Ag2BeSnTe4 (I-4) (carriers: holes) was studied in HSE06 with spin-orbit coupling where it matters, averaged at 300 K, over all directions, where its avg. m_h* at the HSE06 level equals 0.48 mₑ.